DFT results

## Ni7CuGeSi3 (Pm)
DFT-r2SCAN results
modulus of elasticity in shear: 61 GPa
modulus of elasticity: 167 GPa

## hexagonal RhEr3B4 (P-6m2), element: Rh
DFT-r2SCAN results
E_surf for the lowest-energy termination of the most easily formed face: 1.57 J/m2
Φ (lowest-energy face, lowest-energy termination): 3.82 eV
proportion of rhodium on the lowest-energy crystal face as viewed from above: 0.00 %

## hexagonal V4B11 (P6/mmm)
DFT-r2SCAN results
modulus of elasticity in shear: 168 GPa
modulus of elasticity: 415 GPa

## β-InSe (P63/mmc)
vdW-DF3-opt2 results
E_f: -0.48 eV/atom
lab value: InSe (phase not stated): formation enthalpy = -28 kcal/mol (298 K)

## monoclinic Ni2Ti2Hf (C2/m)
DFT-r2SCAN results
ρ_calc: 8.41 g/cm^3
energy above the convex hull of competing phases: 67 meV/atom
cohesive energy of the solid: 5.31 eV/atom
density of states at the Fermi level: 0.91 per eV per atom

## tetragonal Zn3Hg3Se4S2 (I-42d)
DFT-r2SCAN results
V/N: 24.7 Å3/atom

## Ag2HgSnS4 (Pmn21)
r2SCAN+rVV10 results
ρ_calc: 5.67 g/cm^3
energy above the convex hull of competing phases: 17 meV/atom
cohesive energy of the solid: 3.15 eV/atom
lab value: Ag2HgSnS4 (orthorhombic): density = 5.774 g/cm³ (calculated from lattice parameters, X-ray)

## D88 Ti5Si3
DFT-r2SCAN results
E_f: -0.80 eV/atom
lab value: formation enthalpy = -580 kJ/mol (298 K)

## monoclinic IrSnI5 (P2_1)
DFT-HSE06 results
computed VBM–CBM gap: 2.44 eV

## orthorhombic MoTaO4 (Cmmm)
r2SCAN+U results
largest local moment: 1.72 μB
volume magnetization μ0M: 0.00 T
energy of the lowest non-ferromagnetic order relative to the ferromagnetic state: -72 meV per magnetic atom

## orthorhombic Ta3KO8 (Cmcm), (010)-oriented surface
DFT-r2SCAN results
E_vac − E_VBM: 6.05 eV

## tetragonal TlW9As2 (P4/mmm)
DFT-r2SCAN results
V/N: 17.4 Å3/atom